Relaxed structures from a DFT study of interstitial Mg at the threading edge (a-type) dislocation in AlN (P63mc)

They can include metastable forms and reference structures, such as a clean host or a free molecule. Learned potentials proposed many of the starting structures, and made any amorphous part.

The defect in the perfect supercell (Al336MgN336, charge -2), relaxed in r2SCAN:
673
Lattice="17.088 -18.8346 0 20.1949 18.8346 0 0 0 9.9566" pbc="T T T"
Al 15.547 -14.333 0.006
Al 18.643 -14.334 0
Al 21.753 -14.346 0
Al 13.976 -11.646 -0.001
Al 20.207 -11.644 0
Al 6.229 1.796 0.005
Al 1.309 -0.858 0.085
Al 36.119 -0.485 0.935
N 31.053 -3.595 1.835
N 32.613 -0.897 1.842
N 15.529 12.533 1.849
N 18.646 12.55 1.835
N 17.072 15.248 1.836
N 15.533 -14.313 1.913
N 18.664 -14.313 1.907
N 21.769 -14.33 1.9
N 10.868 -11.647 1.891
N 13.975 -11.639 1.899
N 17.093 -11.639 1.9
N 20.211 -11.636 1.9
N 23.314 -11.647 1.894
N 9.321 -8.964 1.891
N 12.426 -8.957 1.895
N 15.536 -8.957 1.897
N 18.647 -8.956 1.896
N 21.757 -8.955 1.893
N 24.86 -8.963 1.886
N 7.774 -6.279 1.891
N 10.878 -6.273 1.894
N 13.984 -6.271 1.895
N 17.091 -6.27 1.894
N 20.198 -6.27 1.892
N 23.304 -6.271 1.886
N 26.408 -6.276 1.877
N 29.512 -6.283 1.865
N 6.233 -3.591 1.895
N 9.332 -3.585 1.895
N 12.434 -3.583 1.895
N 15.538 -3.583 1.893
N 18.643 -3.582 1.891
N 21.748 -3.582 1.887
N 24.852 -3.584 1.879
N 27.954 -3.587 1.867
N 4.733 -0.89 1.892
N 7.8 -0.891 1.896
N 10.89 -0.893 1.894
N 13.989 -0.894 1.892
N 17.091 -0.894 1.89
N 20.194 -0.894 1.887
N 23.297 -0.893 1.882
N 26.397 -0.893 1.874
N 29.494 -0.889 1.858
N 3.135 1.822 1.906
N 6.237 1.805 1.904
N 9.336 1.799 1.896
N 12.437 1.796 1.892
N 15.539 1.795 1.888
N 18.643 1.795 1.886
N 21.747 1.795 1.883
N 24.85 1.797 1.88
N 27.954 1.8 1.876
N 31.06 1.805 1.87
N 34.2 1.819 1.899
N 7.78 4.493 1.895
N 10.882 4.486 1.89
N 13.986 4.483 1.886
N 17.09 4.482 1.883
N 20.195 4.483 1.881
N 23.3 4.484 1.881
N 26.405 4.487 1.882
N 29.509 4.492 1.883
N 32.607 4.506 1.888
N 9.327 7.179 1.888
N 12.43 7.171 1.882
N 15.537 7.17 1.877
N 18.643 7.17 1.875
N 21.749 7.171 1.878
N 24.856 7.173 1.882
N 27.96 7.178 1.886
N 10.875 9.865 1.878
N 13.979 9.854 1.87
N 17.09 9.857 1.864
N 20.197 9.858 1.867
N 23.306 9.858 1.877
N 26.412 9.863 1.885
N 21.755 12.544 1.863
N 24.866 12.545 1.883
N 23.339 15.232 1.881
N 20.222 15.29 1.85
N 17.079 -16.985 2.09
N 1.731 -0.878 2.056
Al 29.515 -4.484 2.448
Al 31.061 -1.798 2.413
Al 34.219 -1.756 2.388
Al 32.636 0.903 2.432
Al 17.093 11.665 2.44
Al 20.197 11.666 2.445
Al 15.525 14.343 2.409
Al 18.656 14.371 2.386
Al 21.769 14.357 2.432
Al 13.975 -15.212 2.47
Al 17.109 -15.198 2.516
Al 20.205 -15.234 2.486
Al 12.424 -12.543 2.482
Al 15.536 -12.535 2.493
Al 18.653 -12.536 2.489
Al 21.757 -12.547 2.487
Al 10.874 -9.858 2.482
Al 13.981 -9.854 2.487
Al 17.092 -9.856 2.488
Al 20.202 -9.853 2.486
Al 23.307 -9.859 2.481
Al 26.412 -9.863 2.474
Al 9.322 -7.171 2.482
Al 12.429 -7.168 2.485
Al 15.537 -7.169 2.485
Al 18.644 -7.168 2.484
Al 21.753 -7.167 2.48
Al 24.858 -7.171 2.473
Al 27.964 -7.174 2.463
Al 4.674 -4.493 2.478
Al 7.774 -4.484 2.483
Al 10.878 -4.481 2.484
Al 13.984 -4.48 2.484
Al 17.09 -4.48 2.483
Al 20.197 -4.48 2.479
Al 23.304 -4.48 2.474
Al 26.409 -4.482 2.464
Al 3.215 -1.81 2.505
Al 6.247 -1.791 2.486
Al 9.334 -1.791 2.485
Al 12.434 -1.791 2.484
Al 15.538 -1.791 2.482
Al 18.643 -1.791 2.479
Al 21.748 -1.79 2.475
Al 24.853 -1.791 2.468
Al 27.958 -1.791 2.456
Al 1.569 0.924 2.519
Al 4.667 0.897 2.485
Al 7.776 0.9 2.487
Al 10.88 0.899 2.484
Al 13.985 0.899 2.481
Al 17.09 0.899 2.478
Al 20.196 0.899 2.475
Al 23.302 0.9 2.472
Al 26.408 0.899 2.466
Al 29.517 0.898 2.457
Al 6.22 3.593 2.488
Al 9.325 3.59 2.483
Al 12.431 3.589 2.479
Al 15.537 3.589 2.475
Al 18.643 3.589 2.473
Al 21.749 3.59 2.472
Al 24.856 3.59 2.471
Al 27.962 3.59 2.47
Al 31.067 3.592 2.471
Al 7.772 6.282 2.482
Al 10.877 6.279 2.477
Al 13.984 6.279 2.471
Al 17.09 6.279 2.468
Al 20.197 6.28 2.468
Al 23.303 6.28 2.47
Al 26.41 6.28 2.473
Al 29.515 6.282 2.476
Al 12.428 8.967 2.467
Al 15.537 8.969 2.459
Al 18.644 8.97 2.458
Al 21.75 8.971 2.463
Al 24.857 8.97 2.471
Al 27.964 8.971 2.477
Al 13.981 11.654 2.451
Al 23.305 11.659 2.464
Al 26.413 11.658 2.476
Al 20.339 17.087 2.555
N 35.748 -0.716 2.729
Al 35.733 1.147 2.815
N 29.501 -4.491 4.349
N 31.016 -1.805 4.305
N 32.611 0.934 4.327
N 13.967 11.641 4.35
N 17.084 11.646 4.34
N 20.203 11.646 4.346
N 15.492 14.308 4.298
N 18.651 14.316 4.271
N 21.792 14.317 4.325
N 13.965 -15.201 4.375
N 17.107 -15.171 4.426
N 20.213 -15.22 4.388
N 12.421 -12.532 4.382
N 15.533 -12.525 4.392
N 18.655 -12.519 4.389
N 21.759 -12.539 4.387
N 10.874 -9.854 4.381
N 23.307 -9.856 4.38
N 26.409 -9.864 4.374
N 13.981 -9.848 4.386
N 17.091 -9.848 4.388
N 20.203 -9.846 4.385
N 9.326 -7.171 4.381
N 12.431 -7.166 4.384
N 15.537 -7.164 4.385
N 18.644 -7.164 4.383
N 21.751 -7.164 4.379
N 24.854 -7.171 4.372
N 27.956 -7.178 4.362
N 4.685 -4.5 4.379
N 7.782 -4.486 4.383
N 10.883 -4.481 4.384
N 13.986 -4.479 4.384
N 17.091 -4.478 4.382
N 20.195 -4.478 4.379
N 23.299 -4.479 4.373
N 26.401 -4.484 4.363
N 34.085 -1.85 4.436
N 3.199 -1.826 4.396
N 6.25 -1.795 4.389
N 9.34 -1.793 4.385
N 12.438 -1.791 4.383
N 15.539 -1.79 4.381
N 18.642 -1.79 4.378
N 21.745 -1.79 4.374
N 24.845 -1.791 4.367
N 27.94 -1.794 4.355
N 1.585 0.939 4.42
N 4.685 0.897 4.389
N 7.785 0.9 4.387
N 10.885 0.899 4.383
N 13.987 0.898 4.38
N 17.091 0.898 4.377
N 20.195 0.899 4.375
N 23.298 0.899 4.371
N 26.4 0.9 4.365
N 29.503 0.901 4.358
N 6.226 3.596 4.388
N 9.329 3.591 4.383
N 12.433 3.588 4.378
N 15.538 3.587 4.375
N 18.643 3.587 4.373
N 21.748 3.588 4.371
N 24.853 3.589 4.37
N 27.957 3.593 4.369
N 31.061 3.604 4.372
N 7.774 6.284 4.382
N 10.877 6.277 4.376
N 13.983 6.275 4.371
N 17.09 6.274 4.367
N 20.197 6.274 4.367
N 23.303 6.276 4.37
N 26.409 6.279 4.373
N 29.513 6.287 4.376
N 12.423 8.961 4.365
N 15.533 8.96 4.359
N 18.643 8.961 4.357
N 21.753 8.961 4.363
N 24.862 8.963 4.37
N 27.966 8.971 4.377
N 23.317 11.643 4.363
N 26.42 11.654 4.376
N 20.289 16.992 4.489
Al 35.723 -0.878 4.714
N 35.717 1.057 4.663
Al 17.075 15.171 4.843
Al 29.516 -6.28 4.942
Al 27.96 -3.586 4.945
Al 31.069 -3.589 4.919
Al 1.649 -0.877 4.923
Al 29.5 -0.899 4.939
Al 32.555 -0.874 4.861
Al 31.059 1.802 4.949
Al 13.979 9.858 4.949
Al 17.089 9.863 4.942
Al 20.198 9.864 4.946
Al 15.525 12.542 4.929
Al 18.645 12.548 4.921
Al 21.761 12.547 4.942
Al 20.216 15.177 4.889
Al 17.156 -16.965 5.048
Al 15.534 -14.327 4.99
Al 18.665 -14.315 4.992
Al 21.758 -14.34 4.981
Al 23.308 -11.652 4.973
Al 10.871 -11.648 4.971
Al 13.981 -11.645 4.977
Al 17.093 -11.649 4.981
Al 20.206 -11.643 4.978
Al 9.321 -8.963 4.97
Al 12.427 -8.96 4.974
Al 15.537 -8.961 4.976
Al 18.645 -8.961 4.975
Al 21.755 -8.96 4.972
Al 24.859 -8.964 4.965
Al 7.77 -6.275 4.97
Al 10.875 -6.273 4.973
Al 13.983 -6.273 4.974
Al 17.09 -6.273 4.973
Al 20.198 -6.273 4.97
Al 23.305 -6.273 4.965
Al 26.41 -6.276 4.956
Al 6.221 -3.586 4.973
Al 9.325 -3.584 4.974
Al 12.431 -3.584 4.973
Al 15.537 -3.584 4.972
Al 18.643 -3.584 4.97
Al 21.749 -3.584 4.965
Al 24.855 -3.584 4.958
Al 4.693 -0.897 5
Al 7.782 -0.894 4.98
Al 10.882 -0.894 4.975
Al 13.985 -0.894 4.972
Al 17.09 -0.894 4.969
Al 20.195 -0.894 4.966
Al 23.3 -0.894 4.961
Al 26.402 -0.894 4.953
Al 3.135 1.813 4.987
Al 6.223 1.797 4.978
Al 9.327 1.796 4.974
Al 12.432 1.796 4.971
Al 15.537 1.796 4.967
Al 18.643 1.796 4.965
Al 21.748 1.796 4.962
Al 24.854 1.796 4.959
Al 27.958 1.797 4.954
Al 34.108 1.865 5.035
Al 7.772 4.488 4.974
Al 10.877 4.485 4.969
Al 13.984 4.485 4.965
Al 17.09 4.485 4.962
Al 20.196 4.486 4.96
Al 23.303 4.486 4.96
Al 26.409 4.487 4.961
Al 29.512 4.491 4.963
Al 32.614 4.509 4.971
Al 9.324 7.177 4.967
Al 12.429 7.173 4.961
Al 15.536 7.174 4.956
Al 18.643 7.175 4.954
Al 21.75 7.175 4.957
Al 24.857 7.175 4.961
Al 27.962 7.179 4.965
Al 10.876 9.866 4.957
Al 23.306 9.862 4.956
Al 26.411 9.866 4.965
Al 24.862 12.553 4.963
Al 23.317 15.238 4.973
N 32.494 -0.834 6.722
N 17.076 15.101 6.703
N 20.2 15.119 6.742
N 29.51 -6.284 6.842
N 27.954 -3.588 6.844
N 31.067 -3.59 6.825
N 1.629 -0.868 6.783
N 29.481 -0.895 6.839
N 31.038 1.814 6.849
N 13.976 9.849 6.847
N 17.085 9.845 6.84
N 20.199 9.847 6.844
N 15.517 12.523 6.829
N 18.641 12.511 6.821
N 21.762 12.527 6.843
N 17.135 -17.007 6.929
N 15.521 -14.333 6.882
N 18.667 -14.321 6.883
N 21.767 -14.333 6.879
N 10.869 -11.646 6.87
N 13.977 -11.643 6.876
N 17.092 -11.647 6.881
N 20.208 -11.64 6.877
N 23.312 -11.648 6.872
N 9.321 -8.962 6.87
N 12.427 -8.958 6.873
N 15.536 -8.958 6.876
N 18.646 -8.958 6.875
N 21.755 -8.957 6.871
N 24.859 -8.963 6.865
N 7.772 -6.276 6.87
N 10.877 -6.272 6.872
N 13.984 -6.271 6.874
N 17.09 -6.271 6.873
N 20.197 -6.271 6.87
N 23.304 -6.272 6.864
N 26.407 -6.277 6.855
N 6.22 -3.588 6.872
N 9.327 -3.585 6.874
N 12.432 -3.584 6.873
N 15.538 -3.583 6.872
N 18.643 -3.583 6.869
N 21.747 -3.583 6.865
N 24.851 -3.584 6.857
N 35.675 -0.955 6.868
N 4.679 -0.893 6.897
N 7.781 -0.894 6.878
N 10.884 -0.894 6.874
N 13.987 -0.895 6.871
N 17.09 -0.894 6.868
N 20.193 -0.894 6.865
N 23.295 -0.894 6.86
N 26.392 -0.893 6.852
N 3.15 1.822 6.872
N 6.236 1.802 6.876
N 9.334 1.797 6.873
N 12.435 1.795 6.87
N 15.538 1.794 6.867
N 18.642 1.794 6.864
N 21.746 1.795 6.862
N 24.847 1.797 6.858
N 27.945 1.801 6.852
N 34.103 1.841 6.897
N 7.779 4.491 6.873
N 10.881 4.485 6.868
N 13.985 4.482 6.864
N 17.09 4.481 6.861
N 20.195 4.482 6.86
N 23.3 4.484 6.86
N 26.404 4.488 6.86
N 29.505 4.496 6.862
N 32.61 4.507 6.873
N 9.326 7.178 6.866
N 12.429 7.169 6.86
N 15.535 7.166 6.855
N 18.643 7.166 6.853
N 21.75 7.168 6.856
N 24.856 7.172 6.86
N 27.96 7.18 6.865
N 10.874 9.864 6.857
N 23.308 9.853 6.855
N 26.412 9.865 6.864
N 24.862 12.551 6.863
N 23.301 15.239 6.873
Al 33.992 -1.901 7.035
Al 20.291 16.963 7.138
Al 35.715 0.933 7.335
Al 27.963 -7.174 7.442
Al 26.409 -4.483 7.443
Al 29.518 -4.484 7.424
Al 24.85 -1.791 7.447
Al 27.949 -1.793 7.437
Al 31.049 -1.789 7.43
Al 23.3 0.899 7.45
Al 26.403 0.899 7.445
Al 29.503 0.898 7.434
Al 32.588 0.896 7.446
Al 21.749 3.589 7.45
Al 24.855 3.59 7.449
Al 27.96 3.591 7.448
Al 13.982 6.276 7.449
Al 17.09 6.277 7.446
Al 20.197 6.278 7.446
Al 23.304 6.279 7.449
Al 12.426 8.964 7.445
Al 15.534 8.963 7.438
Al 18.643 8.966 7.436
Al 21.752 8.966 7.442
Al 13.975 11.647 7.432
Al 17.083 11.647 7.418
Al 20.2 11.65 7.424
Al 23.308 11.653 7.445
Al 15.534 14.326 7.424
Al 18.639 14.321 7.387
Al 21.745 14.332 7.446
Al 13.974 -15.225 7.491
Al 17.102 -15.215 7.506
Al 20.204 -15.241 7.479
Al 12.426 -12.543 7.463
Al 15.534 -12.549 7.475
Al 18.652 -12.544 7.478
Al 21.755 -12.549 7.467
Al 10.874 -9.858 7.461
Al 13.981 -9.857 7.465
Al 17.091 -9.86 7.468
Al 20.201 -9.856 7.465
Al 23.306 -9.86 7.46
Al 26.411 -9.864 7.452
Al 9.321 -7.169 7.46
Al 12.428 -7.169 7.463
Al 15.536 -7.17 7.464
Al 18.644 -7.17 7.463
Al 21.752 -7.169 7.458
Al 24.858 -7.171 7.451
Al 4.655 -4.48 7.46
Al 7.765 -4.48 7.462
Al 10.875 -4.48 7.463
Al 13.983 -4.48 7.463
Al 17.09 -4.481 7.461
Al 20.196 -4.48 7.458
Al 23.303 -4.481 7.452
Al 3.091 -1.781 7.506
Al 6.216 -1.791 7.475
Al 9.324 -1.791 7.466
Al 12.431 -1.791 7.463
Al 15.537 -1.791 7.46
Al 18.642 -1.791 7.457
Al 21.747 -1.791 7.453
Al 1.6 0.881 7.489
Al 4.67 0.903 7.482
Al 7.773 0.9 7.467
Al 10.879 0.899 7.462
Al 13.984 0.899 7.459
Al 17.09 0.899 7.456
Al 20.195 0.899 7.453
Al 6.219 3.59 7.467
Al 9.324 3.589 7.462
Al 12.43 3.588 7.457
Al 15.537 3.588 7.454
Al 18.643 3.589 7.451
Al 31.064 3.595 7.451
Al 7.771 6.281 7.461
Al 10.875 6.277 7.455
Al 26.41 6.28 7.452
Al 29.515 6.284 7.456
Al 24.859 8.968 7.45
Al 27.963 8.973 7.456
Al 26.41 11.663 7.456
N 33.849 -2.003 8.882
Al 35.534 -1.225 8.901
N 20.253 16.891 8.964
N 35.593 0.749 9.226
N 27.956 -7.179 9.341
N 26.401 -4.484 9.342
N 29.499 -4.494 9.322
N 24.845 -1.791 9.346
N 27.938 -1.794 9.335
N 31.021 -1.794 9.327
N 1.696 0.837 9.324
N 23.297 0.899 9.35
N 26.398 0.9 9.344
N 29.493 0.903 9.334
N 32.584 0.882 9.344
N 21.748 3.587 9.35
N 24.853 3.59 9.349
N 27.957 3.593 9.348
N 13.982 6.274 9.349
N 17.089 6.273 9.346
N 20.197 6.274 9.346
N 23.303 6.276 9.348
N 12.423 8.96 9.344
N 15.532 8.958 9.338
N 18.643 8.958 9.336
N 21.751 8.962 9.342
N 24.86 8.965 9.35
N 13.966 11.637 9.329
N 17.083 11.638 9.318
N 20.195 11.645 9.324
N 23.31 11.647 9.344
N 15.508 14.299 9.323
N 18.622 14.335 9.296
N 21.747 14.323 9.345
N 13.981 -15.249 9.385
N 20.21 -15.231 9.375
N 17.09 -15.113 9.356
N 12.424 -12.546 9.363
N 15.521 -12.52 9.371
N 18.661 -12.516 9.373
N 21.76 -12.542 9.366
N 10.874 -9.858 9.36
N 23.307 -9.857 9.359
N 26.41 -9.864 9.352
N 13.977 -9.847 9.364
N 17.09 -9.849 9.366
N 20.204 -9.845 9.364
N 9.324 -7.171 9.36
N 12.429 -7.165 9.362
N 15.536 -7.165 9.363
N 18.644 -7.164 9.362
N 21.751 -7.164 9.357
N 24.854 -7.171 9.351
N 4.667 -4.491 9.355
N 7.774 -4.483 9.361
N 10.879 -4.48 9.362
N 13.985 -4.478 9.362
N 17.09 -4.478 9.36
N 20.195 -4.478 9.357
N 23.299 -4.479 9.351
N 3.073 -1.796 9.395
N 6.221 -1.795 9.367
N 9.33 -1.792 9.364
N 12.434 -1.791 9.361
N 15.538 -1.79 9.36
N 18.642 -1.79 9.357
N 21.745 -1.791 9.353
N 4.707 0.904 9.374
N 7.788 0.9 9.366
N 10.886 0.899 9.361
N 13.987 0.898 9.358
N 17.091 0.898 9.356
N 20.194 0.898 9.353
N 6.229 3.596 9.367
N 9.33 3.59 9.361
N 12.433 3.587 9.357
N 15.538 3.586 9.353
N 18.643 3.586 9.351
N 31.063 3.592 9.351
N 7.775 6.284 9.36
N 10.877 6.277 9.354
N 26.409 6.28 9.351
N 29.514 6.284 9.355
N 27.965 8.971 9.355
N 26.415 11.657 9.355
Mg 17.097 -17.082 9.932
Al 10.873 -11.655 9.948
Al 9.32 -8.964 9.948
Al 21.755 -8.96 9.95
Al 24.859 -8.965 9.943
Al 7.766 -6.274 9.947
Al 20.198 -6.273 9.948
Al 23.305 -6.273 9.943
Al 26.411 -6.276 9.934
Al 29.516 -6.28 9.92
Al 18.643 -3.584 9.948
Al 21.749 -3.584 9.943
Al 24.855 -3.584 9.936
Al 27.961 -3.586 9.922
Al 31.067 -3.593 9.892
Al 13.984 -0.895 9.949
Al 17.09 -0.894 9.947
Al 20.195 -0.894 9.944
Al 23.299 -0.894 9.939
Al 26.401 -0.894 9.932
Al 29.501 -0.894 9.918
Al 32.66 -0.939 9.866
Al 34.179 1.741 9.915
Al 12.432 1.795 9.949
Al 15.537 1.795 9.946
Al 18.643 1.796 9.943
Al 21.748 1.796 9.941
Al 24.853 1.797 9.937
Al 27.956 1.797 9.933
Al 31.058 1.787 9.929
Al 10.877 4.485 9.947
Al 13.984 4.484 9.943
Al 17.09 4.485 9.94
Al 20.196 4.486 9.939
Al 23.302 4.487 9.939
Al 26.409 4.487 9.939
Al 29.516 4.486 9.94
Al 32.624 4.483 9.947
Al 9.324 7.177 9.945
Al 12.429 7.172 9.939
Al 15.536 7.173 9.934
Al 18.643 7.174 9.932
Al 21.75 7.176 9.935
Al 24.857 7.176 9.939
Al 27.963 7.178 9.943
Al 10.876 9.866 9.935
Al 13.979 9.857 9.927
Al 17.09 9.861 9.921
Al 20.195 9.866 9.924
Al 23.304 9.865 9.935
Al 26.41 9.868 9.942
Al 15.529 12.535 9.91
Al 18.637 12.557 9.895
Al 21.747 12.552 9.922
Al 24.854 12.56 9.939
Al 17.073 15.278 9.867
Al 20.174 15.289 9.868
Al 23.287 15.263 9.936
Al 17.091 -11.654 9.954
Al 23.308 -11.654 9.951
Al 12.426 -8.96 9.952
Al 15.536 -8.963 9.953
Al 18.645 -8.963 9.953
Al 10.874 -6.272 9.951
Al 13.982 -6.273 9.952
Al 17.09 -6.274 9.951
Al 6.208 -3.583 9.95
Al 9.32 -3.584 9.951
Al 12.429 -3.584 9.951
Al 15.536 -3.584 9.95
Al 4.624 -0.898 9.951
Al 7.764 -0.895 9.953
Al 10.877 -0.895 9.951
Al 3.121 1.775 9.954
Al 9.328 1.796 9.953
Al 7.772 4.488 9.952
